DFT results

monoclinic Hf₃SnO₈ (space group P2)
functional: evGW0@r2SCAN
calculated widest band gap in the vicinity of the Fermi level: 5.957 eV
calculated energy of the lowest unoccupied state relative to the highest occupied state: 5.957 eV

trigonal CsK₂Br₃ (space group P-3m1), neutral Vac_Cs, 24-atom supercell
functional: AM05
calculated widest band gap in the vicinity of the Fermi level: 4.555 eV
calculated energy of the lowest unoccupied state relative to the highest occupied state: 0.000 eV

orthorhombic Cd₂GeAs₄ (space group Pnma), Zn_Cd, 1-in-8 replacement
functional: DFT (r2SCAN)
calculated widest band gap in the vicinity of the Fermi level: 0.437 eV
calculated energy of the lowest unoccupied state relative to the highest occupied state: 0.437 eV

monoclinic MgZn₆O₇ (space group Cm), Ag_Zn (site 3 of 6), 1-in-18 replacement
functional: vdW-DF2
calculated widest band gap in the vicinity of the Fermi level: 1.011 eV
calculated energy of the lowest unoccupied state relative to the highest occupied state: 0.000 eV

triclinic NiTe₂V₂O₁₀ (space group P-1)
functional: DFT (PBEsol)
calculated widest band gap in the vicinity of the Fermi level: 0.585 eV
calculated energy of the lowest unoccupied state relative to the highest occupied state: 0.585 eV

cubic CuBC₄N₄ (copper(I) tetracyanoborate) (space group P-43m), Sn_B, 1-in-4 replacement
functional: v2-sregTM
calculated widest band gap in the vicinity of the Fermi level: 2.643 eV
calculated energy of the lowest unoccupied state relative to the highest occupied state: 0.000 eV

trigonal Ca₃Al₃Si₂NbO₁₄ (space group P321)
functional: DFT (LDA)
calculated widest band gap in the vicinity of the Fermi level: 3.936 eV
calculated energy of the lowest unoccupied state relative to the highest occupied state: 3.936 eV

monoclinic Zn₈SeTe₇ (space group Cm), neutral Vac_Te (site 2 of 5), 32-atom supercell
functional: DFT (PBEsol)
calculated widest band gap in the vicinity of the Fermi level: 1.033 eV
calculated energy of the lowest unoccupied state relative to the highest occupied state: 1.033 eV

wurtzite MgSe (space group P63mc), Sb substituting for Mg, 1 in 24
functional: r2SCAN0
calculated widest band gap in the vicinity of the Fermi level: 2.440 eV
calculated energy of the lowest unoccupied state relative to the highest occupied state: 2.440 eV
total spin moment per cell: 1 μB
maximum atom-resolved spin moment: 0.420 μB
measured: undoped MgSe (zinc blende, F-43m): band gap 4.05 eV (300 K)

tetragonal BaMg₂P₂ (space group I4/mmm)
functional: DSH
calculated widest band gap in the vicinity of the Fermi level: 1.469 eV
calculated energy of the lowest unoccupied state relative to the highest occupied state: 1.469 eV

Rb-Au-Bi compound Rb2AuBi (space group Cmcm, No. 63), potassium-for-rubidium substitution, substituted fraction x = 1/16
functional: hybrid DFT (HSE06)
calculated widest band gap in the vicinity of the Fermi level: 1.284 eV
calculated energy of the lowest unoccupied state relative to the highest occupied state: 1.284 eV

LiAlP₂S₆, freestanding sheet
functional: PBEsol+D3(BJ)
calculated widest band gap in the vicinity of the Fermi level: 2.834 eV
calculated energy of the lowest unoccupied state relative to the highest occupied state: 2.834 eV

In2Si2O7 (space group Fd-3m), Ge substituting for O (4-fold site), 1 in 28
functional: rMS-RPBEl
calculated widest band gap in the vicinity of the Fermi level: 1.316 eV
calculated energy of the lowest unoccupied state relative to the highest occupied state: 1.316 eV

orthorhombic Ga₃Al₃PAs₅ (space group Pmm2)
functional: hybrid DFT (HSE06)
calculated widest band gap in the vicinity of the Fermi level: 2.045 eV
calculated energy of the lowest unoccupied state relative to the highest occupied state: 2.045 eV

trigonal Cd₂ZnSeTe₂ (space group P3m1), S_Te (site 3 of 4), 1-in-16 replacement
functional: TM
calculated widest band gap in the vicinity of the Fermi level: 0.400 eV
calculated energy of the lowest unoccupied state relative to the highest occupied state: 0.400 eV

trigonal ScCuSe₂ (space group P3m1), Cd_Cu, 1-in-9 replacement
functional: DFT (r2SCAN)
calculated widest band gap in the vicinity of the Fermi level: 0.981 eV
calculated energy of the lowest unoccupied state relative to the highest occupied state: 0.000 eV